We ran r2SCAN on MgZn4Bi (F-43m) and found that its density of states at the Fermi level is 0.29 per eV per atom.